| Compound | Space group | Theory | Result |
|---|---|---|---|
| Al₂Ir₂MnCrTi₂ | P-4m2, No. 115 | r²SCAN | pressure coefficient of the band gap dE_g/dP -4.4 meV/GPa; calculated dE_g/d ln V 0.90 eV; calculated volume deformation potential of the minimum direct band gap -1.20 eV; slope of ln(magnetic moment) vs. ln(volume) 0.93; modulus of hydrostatic compression 202 GPa |
| SnIn₂Pt₉ | P4/mmm, No. 123 | r²SCAN | density of states at the Fermi level with spin-orbit coupling 0.47 per eV per atom |